First-principles data

- atomic B on the Si-terminated C49-TiSi2(021) surface, axes a < c < b, 1.2 B atoms/nm², most stable site: rev-vdW-DF2 (remark: the real surface would probably be partly covered by its own adatoms) largest displacement of a host atom 0.21 Å, strain energy of the host lattice 0.22 eV
- an O vacancy with added F near the interface of amorphous La2O3 on amorphous SiO2, 1.8 Å into the amorphous La2O3 from interface 1: HSE (remark: one site in one model; a metastable level; the glass itself may hold the carrier; a lower electronic state wasn't relaxed; this method missed its lab check) transition level above valence band of amorphous La2O3 (0/-1) 4.33 eV
- elementary step H<sub>2</sub>* + F* ⟶ HF* + H* on F-precovered Ru(0001) at 11.8 F per nm², supercell area of 1.02 nm²: rev-vdW-DF2 (remark: this method missed its lab check on clean surfaces' barriers; it binds differently on the clean surface) energy of the transition state less that on the clean surface, both relative to the gas 1.60 eV
- gaseous SiCl2(NHtBu), name: (tert-butylamido)dichlorosilicon: G0W0@ωB97X-D3(BJ)//ωB97X-D3(BJ) (remark: not checked against measurements) binding energy of occupied level 19 (counted from the highest, with levels of like energy grouped) 19.1 eV, binding energy of occupied level 20 (counted from the highest, with levels of like energy grouped) 22.8 eV, binding energy of occupied level 21 (counted from the highest, with levels of like energy grouped) 24.7 eV, binding energy of occupied level 22 (counted from the highest, with levels of like energy grouped) 24.9 eV, binding energy of occupied level 23 (counted from the highest, with levels of like energy grouped) 25.6 eV, binding energy of occupied level 24 (counted from the highest, with levels of like energy grouped) 28.1 eV
- otherwise Cl-terminated Ge(001)-(2×1), reaction Si3H8(g) → Si2H5* + SiH3* (dissociative adsorption) at the two atoms of one dimer (bare Ge and bare Ge), 2.56 nm² supercell: RPBE//r²SCAN+rVV10 (remark: not checked against measurements; one fragment hasn't reached its own site; other bonds change too) reaction energy (from the separated reactants to the product) 0.85 eV
- bare (0001) face of beta-Si<sub>3</sub>N<sub>4</sub>, F atom (bonded to Si of the surface; one of 3 alike) of reacted octafluorocyclobutane (split into C4F5 (on N and Si) and 3 × F (on Si)), adsorbed at an areal density of 0.67/nm²: r²SCAN ΔSCF on r²SCAN+rVV10 geometries (remark: its lab check passed, but had no case like this; the surface is metastable, as it has a lower form; other products may be lower) core-level F 1s binding energy (from the vacuum level of the adsorbate-free surface, calibrated to one measured line) 691.40 eV
- isolated Co adatom on Ag(111) under 3% biaxial compressive strain: RPBE (remark: not checked against measurements) hopping diffusion barrier in the easiest direction 0.034 eV
- monoclinic (P21/c) HfO2 with La on 6.25% of the cation sites and compensating vacancies on 1.56% of the O sites, with the dopants filling adjacent cation planes in turn, normal to the polar phase's b axis, stress-free, Hf30La2O63 cell: r²SCAN (remark: not checked against measurements) mean optical permittivity 4.54
- a free-standing (210) film of 8 cation layers cut from antipolar orthorhombic (Pbca) Hf0.5Zr0.5O2, indexed on a 10.0 × 5.2 × 5.1 Å cell, Hf and Zr in alternate planes, with 6 H2O taken up on each face per 73 Å² cell: r²SCAN+rVV10 (remark: not checked against measurements; sensitive to the arrangement of H) change from the bulk in the spacing between cation layers 1 and 2 (counted from the face with the higher vacuum level) 2.7 %, change from the bulk in the spacing between cation layers 2 and 3 (counted from the face with the higher vacuum level) -1.5 %, change from the bulk in the spacing between cation layers 3 and 4 (counted from the face with the higher vacuum level) 1.5 %, change from the bulk in the spacing between cation layers 4 and 5 (counted from the face with the higher vacuum level) -0.7 %, change from the bulk in the spacing between cation layers 5 and 6 (counted from the face with the higher vacuum level) 1.4 %, change from the bulk in the spacing between cation layers 6 and 7 (counted from the face with the higher vacuum level) -1.4 %
- bare TiN(111), ending in Ti, etch step CF4(g) → CF3 (on 3 Ti) + F (on 3 Ti) (CF4 breaking its C-F bond), 0.93 nm² cell: transition-state theory on rev-vdW-DF2//r²SCAN+rVV10 (remark: not checked against measurements; r2SCAN+rVV10's magnetism here may be an artefact) log10 of the rate of crossing the barrier in s⁻¹ (from the gas at 1 Torr, per free site, 25 °C) -4.0, log10 of the rate of crossing the barrier in s⁻¹ (from the gas at 1 Torr, per free site, 250 °C) -0.8, log10 of the rate of crossing the barrier in s⁻¹ (from the gas at 1 Torr, per free site, 600 °C) 1.1
- TiSi (Pnma), Ag on Ti's site, rich limits set by the pure elements or spontaneous vacancies, ignoring other compounds: PBEsol on r²SCAN geometries (remark: not checked against measurements) solution energy (Ti-rich, Ag from bulk Ag) 3.34 eV, solution energy (Si-rich, Ag from bulk Ag) 1.63 eV
- V_O close to an interface of Si(001)/SiO<sub>2</sub>/Al-doped HfO<sub>2</sub>, 0.2 Å into the amorphous HfO2 from interface 3, the second interface of SiO2 with HfO2, total charge +1, reaction: H in the O vacancy → the vacancy + H on a nearby anion: HSE (remark: one path at one site in one model; an end point may not be fully relaxed; more than one step, with one saddle converged; not checked against measurements) forward barrier 2.09 eV
- interstitial O atom in the vicinity of the a-HfO<sub>2</sub>/a-In<sub>2</sub>O<sub>3</sub> interface, 1.1 Å into the amorphous In2O3 from interface 2, bonded to 2 In + 1 O at charge +2, bonded to 1 Hf + 3 In at charge -2: HSE (remark: one site in one model; one charge is only metastable; the glass itself may hold the carrier; includes a wider rearrangement of the stack; the defect moves or rebonds away from this site; not converged with the cell's size; this method missed its lab check; includes rebonding) mass-weighted displacement ΔQ between the charge states (0/-1) 11.0 amu^½ Å
- α-Al2O3 (R-3c), Zn on Al's site next to a vacancy of Al, charge -1, spin 3/2, about C1 symmetry, nucleus: O with 3 Al at 1.87 to 1.94 Å, with the most spin: HSE (remark: the ground state is unsure) principal ¹⁷O hyperfine value (smallest in size) 24.2 MHz, principal ¹⁷O hyperfine value (middle in size) 24.3 MHz, principal ¹⁷O hyperfine value (largest in size) -97.7 MHz, core-polarization part of the isotropic ¹⁷O hyperfine coupling 34.0 MHz
- GaN(0001), with NH2 on three in four of the top Ga atoms and NH3 on the rest, after adsorbing 5.7 HCl per nm², removal of one surface atom as NH3(g), 1.05 nm² cell: RPBE//r²SCAN+rVV10 (remark: not checked against measurements; a rebuilt layer, which a real surface needn't reach; an upper bound; the polar slab has an unscreened field) removal energy (at the easiest site found, with any ligands taken from the surface) 0.76 eV
- amorphous indium-gallium oxide (1:5 In:Ga), Ga atom (bonded to 4 O and 1 H; to 4 O without the defect; 1.80 Å from the defect) at an O vacancy with two H 4.0 and 5.8 Å away (charge +2; as one H on metal and a hydroxyl; the missing O was bonded to 3 Ga; the metals nearest to the vacant site are Ga at 2.1 Å, Ga at 2.2 Å, Ga at 2.6 Å, Ga at 2.8 Å and Ga at 3.0 Å): HSE06 on r²SCAN geometries (remark: such values missed their lab check; a learned potential made the glass; includes a lasting rearrangement of the glass) quadrupole coupling C_Q of ⁷¹Ga -17.7 MHz
- Pd at the Σ19 (116)[1-10] STGB in bcc Mo, areal solute density 1/0.61 nm⁻²: r²SCAN (remark: not checked against measurements) free-surface segregation energy from a substitutional site in bulk Mo (negative if bound) (solute at its most stable site on either fracture surface) -2.25 eV
- a 4-atom Mg cluster on bare wurtzite ZnO(10-10), lowest form found, unreacted with the surface: GGA-PBEsol (remark: the same calculation in r2SCAN+rVV10 missed its lab check; a larger cell may hold a lower, longer shape; rests on an intact structure that is metastable against reacting with the surface; the flat form isn't level) energy to detach one atom as an isolated adatom -0.49 eV
- LaAlO<sub>3</sub> in the amorphous state, reaction Al-O + H2 → Al-H + H-O of one molecule with one Al-O bond, at one 1.78 Å bond picked for a low transition state, with the attacked Al bonded to 4 O, and the leaving O to 3 Al and 1 La at angles of 91°, 92° and 175° to the bond, in the product: r²SCAN+rVV10 (remark: a learned potential made the glass; other bonds change too; the attacked bond doesn't fully break) Bader charge of the attacked Al 2.45 e, Bader charge of the leaving O -1.51 e, Bader charge of the molecule's attacking H -0.72 e, Bader charge of the transferred H 0.63 e
- near-interface O dangling bond (one Ge back-bond) in the GeO<sub>2</sub>/Ge(110) system, 1.6 Å inside amorphous GeO<sub>2</sub> from interface 1, E<sub>F</sub> set at E<sub>V</sub> of Ge, exchange with H<sub>2</sub> molecules: r²SCAN (remark: one site in one model; the defect moves or rebonds away from this site; a nearby site is lower; a lower state of another sort isn't counted; not checked against measurements) formation energy from the H-passivated site (charge +1) 2.31 eV
- Ti diffusion in bulk Cu: RPBE (remark: the same calculation in r2SCAN missed its lab check) energy of the substitutional Ti above the most stable state of Ti there 0.00 eV, energy of the pair of substitutional Ti and a vacancy on Cu sites above the most stable state of Ti there 0.98 eV
- amorphous gallium-zinc oxide (1:2 Ga:Zn), O atom (neighbours Ga at 1.88 Å (which has 5 O), Zn at 1.97 Å (4 O), Zn at 1.98 Å (3 O), Zn at 1.98 Å (3 O); 2.61 Å from the defect) at an O vacancy (charge 0; the missing O was bonded to 1 Ga and 2 Zn; nearest metals Ga at 1.5 Å, Zn at 1.5 Å, Zn at 2.1 Å, Ga at 3.2 Å and Zn at 3.4 Å): LAK on r²SCAN geometries (remark: such values missed their lab check; a learned potential made the glass) quadrupole coupling C_Q of ¹⁷O 2.94 MHz, field-gradient asymmetry η 0.46
- bare Pt(111), ordered monolayer of the amine C10H6F17N (R-NH2 → RNH2*, R = 1H,1H,2H,2H-perfluorodecyl), 3 molecules per nm², 1 per cell: rev-vdW-DF2 (remark: not checked against measurements) reaction energy per molecule (from the uncoated surface and the gas, negative if favourable) -1.85 eV, reaction energy per area (from the uncoated surface and the gas, negative if favourable) -5.5 eV/nm², work function of the uncoated surface 5.98 eV
- zinc-blende InP (F-43m), Be on In's site next to P on In's site, charge 0, Cs symmetry, local vibrational mode: the 11th highest of 13 found about its light atoms, in a phonon gap: r²SCAN (remark: its lab check passed, but had no case like this; further local modes may be missing) harmonic wavenumber 238 cm-1
- amorphous In-Ga-Zn oxide (In:Ga:Zn = 5:1:6), O atom (bonded to 1 In and 3 Zn; 3.32 Å from the defect) at interstitial H (charge +1; as a hydroxyl; nearest metals Zn at 2.4 Å, Ga at 2.5 Å, In at 2.7 Å, In at 2.7 Å and In at 3.0 Å): HSE06 on r²SCAN geometries (remark: such values missed their lab check; a learned potential made the glass; includes a lasting rearrangement of the glass) quadrupole coupling C_Q of ¹⁷O -3.53 MHz
- V_O near the interface of orthorhombic HfO<sub>2</sub> with its (100) face on amorphous SiO<sub>2</sub>, 3.0 Å from interface 2 on the orthorhombic HfO<sub>2</sub> side, site coordinated by 4 Hf: HSE (remark: one site in one model; a metastable level; this method missed its lab check) transition level above valence band of orthorhombic HfO2 (+1/0) 4.02 eV, transition level below conduction band of orthorhombic HfO2 (+1/0) 2.01 eV, transition level above valence band of amorphous SiO2 (+1/0) 4.43 eV, transition level below conduction band of amorphous SiO2 (+1/0) 3.05 eV, transition level above valence band of orthorhombic HfO2 (0/-1) 5.36 eV, transition level below conduction band of orthorhombic HfO2 (0/-1) 0.67 eV
- aqueous-phase Hf–O bond scission in the cluster model Hf(OH)<sub>3</sub>–OTi(OH)<sub>3</sub> of doped or mixed HfO<sub>2</sub>, etchant H<sub>2</sub>O<sub>2</sub> with its O–O bond unbroken, 3 additional explicit H₂O, etchant at 1 mol L⁻¹, path starting with binding of the new group at the metal center: ωB97M-V/SMD//B3LYP-D4 (remark: this method missed its lab check; includes the metal's uptake of water; the metal may hold too few waters; forms with a further bridge, which can be much lower, were left out) electronic energy of the first transition state relative to the separated reactants (Hf-O forms) -101.4 kJ/mol, electronic energy of the second transition state relative to the separated reactants (H transfer) -112.6 kJ/mol, electronic energy of the second intermediate relative to the separated reactants (with the bond whole and a new group other than water on the metal) -150.5 kJ/mol, electronic energy of the third transition state relative to the separated reactants (2 H transfers) -91.5 kJ/mol
- hydrogen-passivated silicon (001) 2×1 surface at +1.5% strain parallel to the surface, neutral Bi atom on Si's site, 2.44 nm² supercell: rev-vdW-DF2//r²SCAN+rVV10 (remark: r2SCAN+rVV10 missed its lab check) segregation energy from the ninth atomic layer to the sixth atomic layer (negative if favourable) -0.01 eV, segregation energy from the ninth atomic layer to the top atomic layer, with that site's H gone to the gas as ½ H2 (negative if favourable) -1.66 eV
- clean (111) surface of aluminum, O atom (in CO; bonded to C; O-C 1.14 Å) of the adsorbed product of the step Co(C5H5)(CO)* → Co(C5H5)* + CO* (earlier: CoCp(CO)2 dissociates at its bond to CO), adsorbed at an areal density of 0.91/nm²: r²SCAN+rVV10 (remark: the product may have lower forms) height above the adsorbate-free surface's top heavy atom 3.2 Å
- adlayer of acac on Al/Cu-terminated η2-CuAl(001) (axes b < c < a), 1.23 nm² cell, acac: acetylacetonate: rev-vdW-DF2 work function (3.2 per nm²) 2.55 eV, mean Bader charge per adsorbate (3.2 per nm²) -1.14 e, work function (4.1 per nm²) 2.52 eV, mean Bader charge per adsorbate (4.1 per nm²) -1.18 e
- monoclinic zirconia, pair made of an oxygen vacancy defect and chlorine substituting for oxygen (Vac<sub>O</sub>–Cl<sub>O</sub>), charge +2, spin 1/2, on the O site with 3 Zr at a mean 2.09 Å and the O site with 3 Zr at a mean 2.09 Å, about C1 symmetry, nucleus: Zr with 5 O at 2.02 to 2.14 Å and 1 Cl at 2.43 Å, 3.61 Å from the atom with the most spin: DD-PBE0 on HSE06 geometries (remark: not checked against measurements; the sign means little, as η is near 1) quadrupole coupling eQVzz/h of ⁹¹Zr 52.0 MHz
- hydroxylated monoclinic HfO2(-111), with 2.3 terminal OH and 2.3 bridging OH per nm², O atom (bonded to H and Si, and to Hf of the surface; donating an H bond to O) of intact adsorbed SiMe3(OH), coverage 0.76 per nm²: r²SCAN ΔSCF on r²SCAN+rVV10 geometries (remark: not checked against measurements) core-level O 1s binding-energy shift (relative to O bonded to H and Si in gaseous SiMe3(OH)) -0.99 eV, initial-state part of the O 1s shift (relative to O bonded to H and Si in gaseous SiMe3(OH)) 0.84 eV, final-state (screening) part of the O 1s shift (relative to O bonded to H and Si in gaseous SiMe3(OH)) -1.83 eV